DFT results

The band of the symmetric Ru-C stretch of CH bonded to two C and Ru (mixed with the skeletal bend at Ru bonded to seven C and O; one mode per cell) at the reacting site before the step O-Ru(C5H5)(CO)2* + H2O → O-Ru(OH)(CO)2* + CpH (earlier: RuCpEt(CO)2 binds at O-H and loses Et as C2H6) on hydroxylated α-cristobalite SiO₂(101) (single silanols, 4.9 OH/nm²) (cell area 1.6 nm²) was studied in rev-vdW-DF2 (remark: such values missed their lab check in r2SCAN+rVV10; less sure, as it couples to atoms that were held), where its wave number (harmonic) equals 304 cm-1.